Compound  System  Method  Remark  ΔE vs. bulk m-phase (P21/c) and free H2O at 0 K [meV per cation]  Parent-crystal ΔE vs. bulk monoclinic (P21/c) [meV per cation]
free-standing HfO2 slab (parent phase: polar orthorhombic Pca21, orientation: (010), cation layers: 8)  polar axis c, with 2 H2O taken up on each face per 26 Å² cell  r2SCAN on r2SCAN+rVV10 geometries  not checked against measurements  23.8  61.7
slab model of the antipolar orthorhombic Pbca ZrO2 (001) surface (free-standing, 6 cation layers)  indexed on a 10.1 × 5.3 × 5.1 Å cell, with 2 H2O taken up on each face per 53 Å² cell  r2SCAN on r2SCAN+rVV10 geometries  not checked against measurements  166.1  39.8
a free-standing (100) film of 6 cation layers cut from polar orthorhombic (Pca21) Hf0.5Zr0.5O2  polar axis c, Hf and Zr in alternate planes, with 1 H2O taken up on each face per 26 Å² cell  LDA on r2SCAN+rVV10 geometries  not checked against measurements  120.7  43.3